Relaxed structures from a DFT study of these cases:
- a P vacancy with added F near the interface of pseudomorphic In0.5Ga0.5As on InP(001)
- a P vacancy near the interface of pseudomorphic In0.5Ga0.5As on InP(001)

They can include metastable forms and reference structures, such as a clean host or a free molecule. Learned potentials proposed many of the starting structures, and made any amorphous part.

A periodic cell (As56FGa24In72P39, charge +2), relaxed in r2SCAN:
192
Lattice="11.8138 0 0 0 11.8138 0 0 0 35.5036" pbc="T T T"
As 4.377 1.571 0.772
As 10.284 1.571 0.773
As 1.536 4.337 0.772
As 7.442 4.336 0.772
As 4.377 7.477 0.773
As 10.285 7.478 0.771
As 1.536 10.243 0.772
As 7.442 10.244 0.772
Ga 2.954 2.953 2.245
Ga 8.86 2.953 2.246
In 0 5.906 2.21
In 5.907 5.905 2.21
Ga 2.953 8.86 2.246
Ga 8.861 8.86 2.245
In 0 11.812 2.21
In 5.907 11.813 2.21
As 1.599 1.461 3.688
As 7.506 1.461 3.688
As 4.301 4.45 3.689
As 10.208 4.45 3.689
As 1.599 7.368 3.688
As 7.506 7.368 3.688
As 4.301 10.357 3.689
As 10.208 10.357 3.689
In 5.901 2.954 5.133
In 11.808 2.954 5.134
In 5.901 8.861 5.135
In 11.808 8.861 5.133
Ga 2.948 0.002 5.162
Ga 8.854 0.002 5.163
Ga 2.947 5.909 5.163
Ga 8.854 5.909 5.162
As 4.309 1.483 6.615
As 10.215 1.483 6.617
As 1.579 4.433 6.616
As 7.486 4.432 6.615
As 4.307 7.39 6.618
As 10.216 7.39 6.615
As 1.579 10.339 6.615
As 7.486 10.339 6.615
In 5.895 0.003 8.081
In 11.802 0.002 8.08
Ga 2.942 2.957 8.064
Ga 8.848 2.957 8.066
In 5.895 5.908 8.08
In 11.801 5.91 8.081
Ga 2.939 8.866 8.068
Ga 8.849 8.864 8.064
As 1.583 1.488 9.541
As 7.488 1.488 9.545
As 4.296 4.428 9.544
As 10.201 4.431 9.545
As 1.577 7.397 9.546
As 7.489 7.394 9.541
As 4.294 10.339 9.544
As 10.201 10.337 9.543
Ga 2.937 0.009 10.99
Ga 8.843 0.004 10.99
In 5.889 2.956 11.008
In 11.797 2.956 11.001
Ga 2.935 5.912 10.985
Ga 8.84 5.912 10.99
In 5.892 8.865 11
In 11.79 8.866 11.01
As 4.297 1.471 12.48
As 10.206 1.47 12.47
As 1.57 4.449 12.468
As 7.476 4.449 12.475
As 4.299 7.377 12.464
As 10.191 7.381 12.479
As 1.568 10.362 12.47
As 7.472 10.358 12.471
Ga 2.932 2.966 13.898
Ga 8.838 2.954 13.894
In 5.878 5.91 13.946
In 11.786 5.909 13.94
Ga 2.941 8.874 13.883
Ga 8.821 8.868 13.905
In 5.886 0.003 13.958
In 11.79 0.008 13.952
As 1.585 1.512 15.403
As 7.486 1.513 15.4
As 4.283 4.411 15.411
As 10.188 4.41 15.396
As 1.583 7.421 15.376
As 7.445 7.43 15.414
As 4.282 10.308 15.406
As 10.182 10.316 15.398
Ga 2.944 0.008 16.819
Ga 8.832 0.004 16.817
Ga 2.936 5.944 16.798
Ga 8.8 5.902 16.785
In 11.811 8.874 16.849
In 5.886 2.956 16.889
In 11.786 2.953 16.875
In 5.839 8.86 16.936
As 4.354 1.375 18.325
As 10.238 1.396 18.313
As 1.583 4.516 18.322
As 7.419 4.54 18.321
As 10.209 7.339 18.266
As 7.424 10.436 18.322
As 1.488 10.461 18.311
As 4.269 7.284 18.406
In 11.527 5.643 19.655
In 11.784 0.039 19.908
In 2.941 2.908 19.902
In 8.804 2.935 19.869
In 5.909 5.932 19.93
In 8.822 8.873 19.884
In 2.919 8.979 19.894
In 5.885 11.802 19.924
P 10.346 10.319 21.347
P 1.471 1.47 21.396
P 7.372 1.465 21.392
P 4.471 4.37 21.364
P 10.314 4.37 21.425
P 7.381 7.402 21.392
F 1.447 8.105 21.355
P 4.43 10.311 21.431
In 2.983 0.026 22.883
In 0.014 2.908 22.891
In 5.958 2.925 22.916
In 8.858 5.923 22.865
In 5.941 8.863 22.894
In 0.024 8.972 22.868
In 8.874 11.802 22.861
In 3.246 5.622 23.148
P 10.429 7.369 24.27
P 1.536 10.339 24.349
P 4.455 1.475 24.368
P 10.341 1.455 24.351
P 1.458 4.4 24.379
P 7.416 4.439 24.355
P 4.466 7.405 24.387
P 7.413 10.334 24.35
In 8.881 2.945 25.849
In 8.925 8.852 25.799
In 0.012 11.799 25.839
In 2.981 2.92 25.886
In 0.016 5.925 25.867
In 5.961 5.893 25.883
In 2.956 8.855 25.887
In 5.935 11.804 25.851
P 1.483 1.453 27.312
P 7.402 1.472 27.308
P 4.451 4.429 27.314
P 10.358 4.428 27.301
P 1.491 7.375 27.331
P 7.442 7.394 27.289
P 4.457 10.333 27.31
P 10.361 10.324 27.3
In 0.015 2.949 28.8
In 5.927 2.944 28.805
In 2.976 5.898 28.819
In 8.884 5.9 28.805
In 0.01 8.86 28.813
In 5.942 8.855 28.791
In 2.974 11.802 28.811
In 8.879 11.805 28.796
P 4.439 1.481 30.262
P 10.346 1.479 30.256
P 1.497 4.413 30.263
P 7.406 4.42 30.258
P 4.453 7.392 30.255
P 10.345 7.387 30.267
P 1.497 10.324 30.266
P 7.409 10.326 30.259
In 0.014 5.9 31.732
In 5.923 5.902 31.731
In 0.012 11.812 31.731
In 5.921 11.807 31.728
In 2.966 2.946 31.775
In 8.874 2.947 31.769
In 2.973 8.854 31.77
In 8.872 8.856 31.776
P 1.48 1.45 33.218
P 7.388 1.451 33.213
P 10.352 4.45 33.215
P 4.447 4.452 33.214
P 1.485 7.357 33.212
P 7.387 7.357 33.218
P 4.447 10.359 33.215
P 10.353 10.36 33.216
In 0.006 2.95 34.676
In 5.915 2.95 34.674
In 2.962 5.903 34.729
In 8.868 5.903 34.73
In 0.009 8.856 34.672
In 5.914 8.857 34.676
In 2.961 11.81 34.729
In 8.867 11.811 34.729

A periodic cell (As56FGa24In72P39), relaxed in r2SCAN:
192
Lattice="11.8138 0 0 0 11.8138 0 0 0 35.5036" pbc="T T T"
As 4.365 1.563 0.759
As 10.271 1.561 0.757
As 1.523 4.33 0.758
As 7.429 4.329 0.759
As 4.362 7.468 0.755
As 10.273 7.47 0.758
As 1.522 10.236 0.758
As 7.431 10.237 0.759
Ga 2.947 2.949 2.236
Ga 8.854 2.948 2.235
In 5.899 5.903 2.2
In 11.808 5.903 2.2
Ga 2.946 8.854 2.234
Ga 8.854 8.855 2.236
In 5.901 11.809 2.201
In 11.807 11.809 2.201
As 1.597 1.455 3.686
As 7.504 1.454 3.686
As 4.3 4.443 3.686
As 10.207 4.442 3.684
As 1.597 7.361 3.686
As 7.504 7.361 3.686
As 4.3 10.349 3.684
As 10.207 10.349 3.686
In 5.905 2.951 5.14
In 11.812 2.952 5.141
In 5.904 8.859 5.141
In 11.812 8.857 5.141
Ga 2.951 5.904 5.168
Ga 8.86 5.904 5.168
Ga 2.952 11.81 5.166
Ga 8.858 11.811 5.167
As 4.319 1.474 6.623
As 10.225 1.475 6.622
As 1.588 4.427 6.624
As 7.496 4.426 6.623
As 4.317 7.383 6.624
As 10.227 7.38 6.625
As 1.588 10.334 6.622
As 7.494 10.334 6.623
In 0.003 0 8.1
In 5.911 0.001 8.104
Ga 2.957 2.952 8.083
Ga 8.864 2.953 8.085
In 0.007 5.907 8.108
In 5.91 5.907 8.099
Ga 2.955 8.861 8.086
Ga 8.863 8.859 8.084
As 1.6 1.483 9.559
As 7.509 1.485 9.566
As 4.317 4.421 9.559
As 10.222 4.421 9.563
As 1.604 7.394 9.569
As 7.507 7.391 9.559
As 4.315 10.329 9.562
As 10.221 10.33 9.559
Ga 2.958 0.002 11.02
Ga 8.87 0.001 11.025
In 0.007 2.951 11.041
In 5.915 2.959 11.043
Ga 2.973 5.91 11.023
Ga 8.867 5.909 11.021
In 5.914 8.861 11.04
In 11.812 8.862 11.044
As 4.324 1.466 12.497
As 10.238 1.458 12.506
As 1.596 4.456 12.488
As 7.506 4.451 12.503
As 4.348 7.359 12.512
As 10.221 7.372 12.505
As 7.505 10.349 12.499
As 1.597 10.352 12.496
Ga 2.967 2.977 13.925
Ga 8.875 2.962 13.939
Ga 2.962 8.852 13.926
In 5.918 0.002 13.989
In 0.009 5.913 13.995
In 5.955 5.92 14.036
Ga 8.857 8.861 13.957
In 0.015 11.808 14.008
As 1.61 1.541 15.414
As 7.522 1.51 15.42
As 4.316 4.417 15.436
As 10.223 4.415 15.438
As 1.606 7.421 15.431
As 4.319 10.292 15.413
As 10.23 10.286 15.443
As 7.558 7.414 15.511
Ga 2.976 0.024 16.799
Ga 8.865 11.803 16.845
In 0.002 2.973 16.938
In 5.932 2.97 16.919
Ga 2.93 5.897 16.87
Ga 8.973 5.929 16.967
In 5.88 8.844 16.963
In 11.794 8.808 16.968
As 4.409 1.345 18.305
As 10.252 1.395 18.326
As 7.479 10.403 18.338
As 1.497 10.518 18.265
As 1.538 4.536 18.369
As 7.448 4.564 18.35
As 4.29 7.291 18.415
As 10.488 7.18 18.554
In 2.988 2.919 19.838
In 2.998 9.108 19.826
In 5.965 0.008 19.931
In 11.805 0.048 19.936
In 8.872 2.99 19.891
In 8.895 8.795 19.868
In 5.884 5.898 19.976
In 0.406 5.912 20.357
F 1.443 8.614 21.292
P 10.292 10.362 21.343
P 1.464 1.526 21.386
P 7.374 1.538 21.389
P 4.399 4.387 21.38
P 10.373 4.404 21.394
P 7.37 7.405 21.392
P 4.479 10.374 21.42
In 2.584 5.864 22.516
In 2.952 0.048 22.841
In 8.873 5.894 22.818
In 8.796 11.808 22.847
In 11.755 2.914 22.924
In 5.885 2.976 22.888
In 5.846 8.797 22.897
In 11.778 9.057 22.886
P 4.215 7.274 24.145
P 1.457 4.399 24.33
P 7.38 4.457 24.325
P 10.399 7.383 24.258
P 7.348 10.301 24.325
P 10.278 1.425 24.36
P 4.433 1.476 24.351
P 1.509 10.386 24.357
In 5.789 5.913 25.702
In 2.94 2.95 25.812
In 8.826 2.953 25.814
In 0.004 5.888 25.793
In 2.949 8.801 25.766
In 8.87 8.833 25.768
In 5.894 11.788 25.816
In 11.787 11.809 25.84
P 7.328 7.36 27.199
P 1.46 1.472 27.292
P 7.359 1.464 27.286
P 4.412 4.435 27.275
P 10.317 4.433 27.27
P 1.458 7.373 27.279
P 4.403 10.3 27.26
P 10.314 10.309 27.283
In 8.807 5.902 28.722
In 5.902 8.842 28.731
In 5.883 2.95 28.754
In 11.792 2.956 28.758
In 2.935 5.902 28.762
In 11.795 8.84 28.763
In 2.934 11.786 28.752
In 8.842 11.8 28.76
P 4.403 1.469 30.224
P 10.316 1.476 30.231
P 1.464 4.417 30.237
P 7.369 4.415 30.23
P 4.418 7.385 30.228
P 10.291 7.372 30.218
P 1.463 10.312 30.237
P 7.368 10.312 30.228
In 2.937 2.94 31.731
In 8.844 2.947 31.73
In 5.891 5.899 31.695
In 11.785 5.9 31.687
In 2.944 8.849 31.733
In 8.842 8.849 31.732
In 5.889 11.804 31.687
In 11.799 11.806 31.694
P 1.456 1.444 33.195
P 7.362 1.444 33.189
P 4.421 4.442 33.191
P 10.327 4.444 33.194
P 1.452 7.35 33.187
P 7.363 7.351 33.196
P 4.423 10.352 33.194
P 10.327 10.35 33.191
In 5.896 2.946 34.649
In 11.803 8.854 34.648
In 11.802 2.947 34.651
In 2.938 5.898 34.698
In 8.848 5.9 34.706
In 5.896 8.854 34.652
In 2.943 11.807 34.705
In 8.848 11.807 34.701

A periodic cell (As56FGa24In72P39), relaxed in r2SCAN:
192
Lattice="11.8138 0 0 0 11.8138 0 0 0 35.5036" pbc="T T T"
As 4.379 1.576 0.761
As 10.285 1.574 0.761
As 1.539 4.345 0.758
As 7.443 4.341 0.761
As 4.378 7.482 0.761
As 10.286 7.482 0.761
As 1.536 10.248 0.76
As 7.445 10.25 0.76
In 0.002 0.002 2.203
In 5.909 0.002 2.203
Ga 2.956 2.957 2.237
Ga 8.863 2.956 2.237
In 0.003 5.909 2.202
In 5.908 5.909 2.203
Ga 2.955 8.863 2.237
Ga 8.863 8.864 2.238
As 1.604 1.461 3.687
As 7.511 1.461 3.687
As 4.306 4.449 3.688
As 10.214 4.449 3.687
As 1.604 7.368 3.687
As 7.51 7.368 3.687
As 4.306 10.355 3.687
As 10.214 10.356 3.688
In 0 2.953 5.143
In 5.907 2.952 5.142
In 0.001 8.859 5.143
In 5.906 8.859 5.143
Ga 8.86 0 5.169
Ga 2.953 5.906 5.169
Ga 8.86 5.906 5.168
Ga 2.953 11.812 5.169
As 4.319 1.475 6.624
As 10.225 1.476 6.625
As 1.587 4.429 6.625
As 7.496 4.427 6.625
As 4.318 7.381 6.626
As 10.225 7.382 6.623
As 1.589 10.332 6.627
As 7.494 10.335 6.624
Ga 2.951 2.948 8.084
Ga 8.857 2.948 8.088
In 5.904 5.901 8.103
In 11.81 5.904 8.104
Ga 2.952 8.853 8.091
Ga 8.858 8.856 8.084
In 5.904 11.809 8.104
In 11.811 11.809 8.103
As 1.595 1.479 9.56
As 7.5 1.478 9.566
As 4.309 4.413 9.561
As 10.215 4.416 9.563
As 1.592 7.382 9.569
As 7.502 7.385 9.56
As 4.31 10.322 9.566
As 10.214 10.324 9.561
In 5.899 2.943 11.046
In 11.812 2.945 11.04
Ga 2.947 5.886 11.026
Ga 8.855 5.899 11.021
In 5.907 8.85 11.043
In 11.811 8.859 11.043
Ga 2.948 11.805 11.022
Ga 8.856 11.803 11.024
As 4.311 1.446 12.505
As 10.226 1.449 12.496
As 1.593 4.415 12.514
As 7.489 4.439 12.5
As 4.307 7.358 12.49
As 10.225 7.356 12.495
As 7.497 10.34 12.507
As 1.58 10.356 12.505
Ga 8.859 2.94 13.928
Ga 2.944 8.849 13.932
Ga 8.866 8.843 13.942
In -0.001 0.007 14.018
Ga 2.943 2.908 13.973
In 0.007 5.898 13.99
In 5.88 5.889 13.992
In 5.896 11.795 14.004
As 7.508 1.494 15.421
As 4.284 4.383 15.444
As 10.224 4.381 15.415
As 1.597 7.41 15.43
As 7.481 7.406 15.414
As 4.285 10.288 15.436
As 10.23 10.285 15.441
As 1.604 1.461 15.512
Ga 8.837 5.882 16.803
Ga 8.871 11.805 16.844
In 5.892 2.923 16.923
Ga 2.964 5.928 16.872
In 5.888 8.855 16.936
In 0.014 2.98 16.965
In 0.048 8.882 16.968
Ga 2.929 11.697 16.967
As 10.31 1.338 18.338
As 7.484 4.479 18.31
As 10.2 7.32 18.273
As 7.431 10.451 18.325
As 4.335 1.368 18.353
As 1.542 4.598 18.416
As 4.372 7.276 18.363
As 1.651 10.211 18.557
In 8.855 2.885 19.883
In 2.964 2.966 19.927
In 5.946 5.86 19.894
In 11.574 5.852 19.884
In 8.81 8.862 19.886
In 0.064 11.77 19.923
In 5.874 11.794 19.943
In 2.962 8.445 20.312
F 0.254 7.401 21.347
P 10.289 10.361 21.346
P 1.469 1.501 21.395
P 7.338 1.498 21.39
P 4.453 4.436 21.382
P 10.28 4.355 21.427
P 7.349 7.407 21.389
P 4.446 10.283 21.404
In 2.987 6.271 22.501
In 8.807 5.9 22.846
In 2.961 11.795 22.822
In 8.861 0.059 22.851
In 0.061 3.007 22.903
In 5.879 2.966 22.891
In 5.945 8.91 22.932
In 11.593 8.893 22.907
P 1.581 4.642 24.147
P 4.4 1.471 24.33
P 10.371 1.503 24.329
P 4.451 7.392 24.326
P 1.469 10.269 24.26
P 7.375 4.422 24.354
P 10.274 7.34 24.373
P 7.43 10.392 24.366
In 2.942 3.066 25.704
In 5.902 0.027 25.819
In 8.882 2.96 25.819
In 0.055 5.903 25.769
In 5.9 5.913 25.812
In 2.967 8.848 25.795
In 0.022 11.796 25.773
In 8.853 8.88 25.853
P 1.495 1.523 27.201
P 7.391 1.493 27.29
P 4.421 4.443 27.279
P 10.371 4.452 27.263
P 1.48 7.394 27.282
P 7.374 7.39 27.297
P 4.423 10.351 27.273
P 10.362 10.355 27.289
In 2.954 0.047 28.725
In 0.013 2.951 28.734
In 8.869 0.013 28.765
In 5.906 2.97 28.757
In 2.953 5.918 28.766
In 8.882 5.92 28.753
In 0.016 8.873 28.767
In 5.897 8.875 28.764
P 4.428 1.498 30.232
P 10.345 1.499 30.232
P 1.484 4.421 30.231
P 7.4 4.437 30.227
P 4.424 7.402 30.242
P 10.343 7.404 30.239
P 7.393 10.338 30.234
P 1.498 10.363 30.221
In 0.008 0.011 31.695
In 5.91 0.01 31.693
In 2.958 2.963 31.738
In 8.867 2.965 31.731
In 0.007 5.91 31.695
In 5.917 5.917 31.694
In 2.956 8.883 31.732
In 8.865 8.869 31.737
P 1.476 1.462 33.199
P 7.383 1.463 33.191
P 4.444 4.463 33.194
P 10.348 4.461 33.197
P 1.476 7.373 33.189
P 7.383 7.369 33.198
P 4.442 10.372 33.198
P 10.349 10.37 33.193
In 2.957 0.007 34.708
In 8.864 0.008 34.703
In 0.003 2.96 34.655
In 5.911 2.96 34.652
In 2.958 5.917 34.701
In 8.864 5.913 34.708
In 0.003 8.866 34.651
In 5.91 8.867 34.654

A periodic cell (As56FGa24In72P39, charge -4), relaxed in r2SCAN:
192
Lattice="11.8138 0 0 0 11.8138 0 0 0 35.5036" pbc="T T T"
As 4.361 1.523 0.743
As 10.268 1.522 0.75
As 7.422 4.298 0.747
As 10.268 7.43 0.742
As 1.515 10.204 0.746
As 7.424 10.205 0.75
As 1.517 4.296 0.751
As 4.365 7.429 0.75
Ga 2.948 2.924 2.224
Ga 8.857 2.93 2.223
In 5.904 5.877 2.197
In 11.808 5.879 2.194
Ga 2.951 8.836 2.222
Ga 8.856 8.831 2.222
In 5.901 11.786 2.194
In 11.81 11.784 2.196
As 1.583 1.443 3.686
As 7.492 1.444 3.68
As 4.286 4.425 3.681
As 10.194 4.428 3.684
As 7.491 7.35 3.686
As 1.586 7.351 3.68
As 4.287 10.335 3.684
As 10.193 10.332 3.679
In 5.904 2.954 5.138
In 11.812 2.957 5.143
In 5.904 8.862 5.143
In 11.811 8.861 5.138
Ga 2.954 0.006 5.159
Ga 8.859 0.003 5.157
Ga 2.952 5.91 5.158
Ga 8.86 5.912 5.16
As 4.303 1.489 6.623
As 10.208 1.488 6.62
As 1.57 4.448 6.624
As 7.479 4.446 6.617
As 4.3 7.395 6.621
As 10.209 7.397 6.621
As 1.572 10.355 6.615
As 7.478 10.353 6.622
In 5.902 0.03 8.106
In 11.812 0.032 8.101
Ga 2.954 2.991 8.082
Ga 8.858 2.989 8.082
In 5.903 5.937 8.1
In 11.807 5.941 8.107
Ga 2.948 8.899 8.08
Ga 8.859 8.897 8.082
As 1.581 1.53 9.561
As 7.483 1.532 9.565
As 4.294 4.467 9.569
As 10.195 4.466 9.568
As 1.569 7.449 9.565
As 7.487 7.435 9.56
As 4.288 10.374 9.568
As 10.202 10.373 9.566
Ga 2.944 0.064 11.034
Ga 8.853 0.06 11.021
In 11.806 3.011 11.042
Ga 2.939 5.975 11.016
Ga 8.849 5.967 11.032
In 5.892 8.91 11.041
In 5.894 3.007 11.053
In 11.797 8.924 11.064
As 4.288 1.536 12.521
As 10.207 1.525 12.501
As 1.565 4.526 12.492
As 7.464 4.516 12.513
As 4.287 7.432 12.502
As 10.194 7.433 12.519
As 1.563 10.429 12.52
As 7.471 10.418 12.491
Ga 8.848 3.027 13.936
In 5.885 0.06 14.001
In 11.799 0.096 14.032
Ga 2.927 3.056 13.951
In 5.862 5.973 14.02
In 11.803 5.987 14.016
Ga 2.925 8.926 13.952
Ga 8.817 8.932 13.952
As 7.479 1.586 15.419
As 10.181 4.478 15.43
As 7.426 7.508 15.449
As 4.268 10.382 15.431
As 10.189 10.369 15.423
As 1.559 1.653 15.455
As 4.253 4.49 15.48
As 1.586 7.482 15.457
Ga 2.904 0.095 16.839
Ga 8.836 0.069 16.837
Ga 8.813 5.996 16.837
In 5.873 3.021 16.942
In 11.801 3.126 17.013
Ga 2.917 5.996 16.97
In 5.784 8.908 17.004
In 11.784 8.934 16.957
As 10.238 1.461 18.313
As 7.411 4.605 18.347
As 10.255 7.291 18.32
As 1.566 10.501 18.317
As 7.402 10.507 18.309
As 4.325 1.445 18.355
As 1.431 4.745 18.519
As 4.194 7.439 18.515
In 8.846 8.909 19.822
In 11.782 0.035 19.875
In 2.867 3.018 19.89
In 8.822 2.993 19.899
In 5.862 6.009 19.938
In 5.88 0.04 19.952
In 2.62 8.925 20.238
In 11.745 6.234 20.287
P 10.387 10.282 21.319
P 1.487 1.46 21.38
P 7.405 1.477 21.393
P 4.454 4.402 21.382
P 10.326 4.361 21.396
P 7.433 7.401 21.378
P 4.485 10.33 21.397
In 0.342 8.488 22.142
In 5.962 8.855 22.85
In 8.916 11.746 22.81
In 5.933 2.914 22.882
In 11.807 2.89 22.85
In 8.909 5.885 22.874
In 2.966 11.754 22.869
F 1.76 7.117 23.096
In 3.218 5.624 23.217
P 1.417 10.163 24.128
P 10.487 7.42 24.153
P 4.455 1.421 24.348
P 10.363 1.392 24.337
P 7.42 4.389 24.347
P 7.451 10.296 24.341
P 1.489 4.246 24.436
P 4.604 7.348 24.431
In 0.003 5.905 25.702
In 2.918 8.817 25.685
In 8.978 8.759 25.709
In 0.063 11.651 25.697
In 8.895 2.884 25.794
In 5.939 11.743 25.796
In 2.978 2.802 25.891
In 6.02 5.843 25.893
P 10.379 4.386 27.242
P 1.5 7.322 27.235
P 4.428 10.251 27.235
P 1.466 1.318 27.29
P 7.404 1.414 27.281
P 4.458 4.36 27.298
P 7.493 7.349 27.299
P 10.371 10.263 27.255
In 0.011 2.874 28.71
In 2.958 5.851 28.73
In 0.027 8.784 28.721
In 5.928 8.799 28.711
In 8.889 11.734 28.726
In 5.928 2.88 28.764
In 8.917 5.828 28.759
In 2.98 11.704 28.755
P 4.433 1.405 30.228
P 10.341 1.417 30.216
P 1.485 4.35 30.206
P 7.408 4.361 30.232
P 4.441 7.329 30.209
P 10.367 7.326 30.236
P 1.489 10.244 30.238
P 7.396 10.267 30.214
In 2.956 2.887 31.707
In 8.87 2.88 31.718
In 0.019 5.832 31.687
In 5.912 5.846 31.678
In 2.967 8.781 31.721
In 8.867 8.794 31.706
In 0.006 11.747 31.678
In 5.919 11.744 31.686
P 1.468 1.396 33.179
P 7.378 1.394 33.187
P 4.43 4.39 33.172
P 10.341 4.387 33.181
P 1.477 7.293 33.191
P 7.377 7.305 33.179
P 4.434 10.294 33.181
P 10.336 10.297 33.176
In -0.001 2.897 34.643
In 5.904 2.901 34.637
In 0 8.806 34.634
In 5.908 8.805 34.643
In 2.962 5.847 34.696
In 8.861 5.852 34.686
In 2.954 11.759 34.686
In 8.865 11.758 34.691

A periodic cell (As56FGa24In72P39, charge -3, net moment 1 μB), relaxed in r2SCAN:
192
Lattice="11.8138 0 0 0 11.8138 0 0 0 35.5036" pbc="T T T"
As 4.37 1.542 0.748
As 7.432 4.313 0.75
As 10.277 7.448 0.748
As 1.526 10.219 0.749
As 10.277 1.54 0.753
As 1.527 4.31 0.754
As 4.373 7.447 0.754
As 7.434 10.22 0.753
Ga 2.952 2.935 2.228
Ga 8.859 2.939 2.227
In 5.907 5.887 2.199
In 11.812 5.889 2.194
Ga 2.953 8.845 2.226
Ga 8.859 8.842 2.227
In 0 11.794 2.197
In 5.905 11.796 2.194
As 1.589 1.453 3.684
As 7.497 1.453 3.681
As 4.291 4.437 3.683
As 10.199 4.439 3.683
As 1.59 7.36 3.681
As 7.496 7.36 3.684
As 4.292 10.346 3.683
As 10.198 10.344 3.681
In 5.901 2.956 5.14
In 11.807 2.958 5.143
In 5.9 8.863 5.142
In 11.808 8.863 5.139
Ga 2.948 0.007 5.161
Ga 8.854 0.005 5.162
Ga 2.947 5.913 5.163
Ga 8.854 5.912 5.162
As 4.301 1.49 6.621
As 10.206 1.49 6.62
As 1.568 4.449 6.622
As 7.477 4.446 6.617
As 4.298 7.398 6.622
As 10.206 7.397 6.619
As 1.57 10.356 6.615
As 7.476 10.354 6.62
In 5.892 0.023 8.107
In 11.802 0.025 8.103
Ga 2.942 2.982 8.084
Ga 8.847 2.981 8.084
In 5.894 5.93 8.102
In 11.798 5.934 8.108
Ga 2.937 8.892 8.083
Ga 8.847 8.887 8.083
As 1.573 1.522 9.559
As 7.476 1.524 9.561
As 4.286 4.458 9.562
As 10.189 4.458 9.564
As 1.562 7.442 9.56
As 7.479 7.427 9.558
As 4.282 10.366 9.565
As 10.194 10.363 9.559
Ga 2.93 0.049 11.035
Ga 8.839 0.044 11.02
In 11.794 2.998 11.045
Ga 2.925 5.96 11.014
Ga 8.835 5.952 11.031
In 5.88 8.897 11.044
In 5.881 2.994 11.053
In 11.783 8.91 11.063
As 4.279 1.52 12.514
As 10.196 1.508 12.494
As 1.555 4.513 12.488
As 7.455 4.503 12.507
As 4.276 7.415 12.495
As 10.184 7.418 12.512
As 1.552 10.415 12.514
As 7.462 10.405 12.487
Ga 8.835 3.009 13.934
Ga 2.912 8.908 13.95
In 5.873 0.045 14.002
In 11.787 0.079 14.031
Ga 2.913 3.037 13.95
In 5.851 5.959 14.019
In 11.79 5.971 14.017
Ga 8.804 8.913 13.951
As 7.468 1.571 15.417
As 10.171 4.46 15.424
As 7.414 7.494 15.445
As 4.258 10.363 15.425
As 10.179 10.351 15.417
As 1.549 1.636 15.45
As 4.245 4.472 15.473
As 1.575 7.467 15.453
Ga 2.893 0.077 16.836
Ga 8.826 0.051 16.835
Ga 8.803 5.98 16.834
In 5.864 3.006 16.944
In 11.791 3.109 17.011
Ga 2.907 5.977 16.966
In 5.773 8.893 17.005
In 11.773 8.918 16.959
As 10.23 1.445 18.308
As 7.404 4.592 18.343
As 10.246 7.274 18.316
As 1.557 10.486 18.313
As 7.394 10.492 18.306
As 4.316 1.429 18.35
As 1.423 4.73 18.512
As 4.183 7.423 18.509
In 8.841 8.898 19.82
In 11.779 0.026 19.874
In 2.864 3.008 19.888
In 8.821 2.984 19.897
In 5.857 6.001 19.935
In 5.877 0.031 19.952
In 2.613 8.914 20.239
In 11.746 6.229 20.284
P 10.383 10.275 21.316
P 1.485 1.452 21.378
P 7.403 1.471 21.391
P 4.452 4.395 21.379
P 10.327 4.356 21.39
P 7.429 7.393 21.376
P 4.482 10.321 21.394
In 0.337 8.487 22.15
In 11.809 2.889 22.849
In 5.964 8.853 22.849
In 8.918 11.745 22.81
In 5.936 2.912 22.881
In 8.911 5.88 22.87
In 2.969 11.75 22.869
F 1.767 7.117 23.086
In 3.222 5.624 23.215
P 1.422 10.164 24.134
P 10.489 7.418 24.151
P 4.458 1.421 24.347
P 10.367 1.392 24.337
P 7.424 4.389 24.347
P 7.453 10.297 24.34
P 1.493 4.247 24.434
P 4.607 7.348 24.432
In 0.013 5.91 25.701
In 2.928 8.822 25.689
In 8.987 8.767 25.708
In 0.071 11.659 25.699
In 8.903 2.889 25.794
In 5.947 11.749 25.796
In 2.986 2.809 25.89
In 6.03 5.849 25.893
P 10.388 4.395 27.245
P 1.508 7.329 27.239
P 4.438 10.26 27.24
P 1.475 1.328 27.294
P 7.412 1.422 27.283
P 4.467 4.369 27.3
P 7.503 7.358 27.3
P 10.38 10.272 27.257
In 0.022 2.886 28.712
In 2.969 5.862 28.731
In 0.037 8.796 28.722
In 5.94 8.809 28.713
In 8.9 11.745 28.727
In 5.939 2.891 28.764
In 8.928 5.84 28.76
In 2.991 11.716 28.757
P 4.443 1.42 30.233
P 10.352 1.431 30.22
P 1.497 4.364 30.211
P 7.419 4.374 30.235
P 4.452 7.343 30.213
P 10.377 7.341 30.241
P 1.5 10.257 30.242
P 7.408 10.28 30.219
In 2.967 2.902 31.712
In 8.882 2.896 31.722
In 0.03 5.847 31.688
In 5.924 5.86 31.678
In 2.979 8.797 31.724
In 8.879 8.809 31.711
In 0.018 11.762 31.677
In 5.93 11.759 31.686
P 1.479 1.412 33.184
P 7.388 1.41 33.191
P 4.443 4.409 33.179
P 10.353 4.406 33.187
P 1.488 7.31 33.194
P 7.388 7.321 33.184
P 4.446 10.312 33.187
P 10.349 10.316 33.183
In 0.009 2.912 34.644
In 5.913 2.916 34.639
In 0.009 8.82 34.637
In 5.917 8.82 34.644
In 2.969 5.863 34.699
In 8.87 5.868 34.69
In 2.963 11.775 34.69
In 8.872 11.773 34.695
